Hg3Zn3S2Se4 in P3m1 by PBEsol => frequency of the lowest Γ-point optical mode (negative values denote imaginary frequencies) 16.67 cm^-1
Ge3S4Te2 in C2/m by rVV10 => frequency of the lowest Γ-point optical mode (negative values denote imaginary frequencies) 24.58 cm^-1
MoAl4 in I4/m by PET-MAD-S 1.6 (machine-learned potential) => frequency of the lowest Γ-point optical mode (negative values denote imaginary frequencies) 215.9 cm^-1
Ca3Sc2O7 in I4/mmm by MACE-MPA-0 (machine-learned potential) => frequency of the lowest Γ-point optical mode (negative values denote imaginary frequencies) -156.7 cm^-1